Hf2N2S [P-3m1] | DFT-r2SCAN (remark: without LO-TO splitting) | highest zone-center phonon 620 cm⁻¹
intermetallic YbGa2 [P6_3/mmc, no. 194] | DFT-r2SCAN (remark: without LO-TO splitting) | highest zone-center phonon 213 cm⁻¹
NiGaCr4Se8 (nickel gallium chromium selenide) [F-43m, no. 216] | DFT-r2SCAN (remark: without LO-TO splitting) | highest zone-center phonon 298 cm⁻¹
KC3O5N4H [P-1, no. 2] | DFT-r2SCAN (remark: without LO-TO splitting) | highest zone-center phonon 3246 cm⁻¹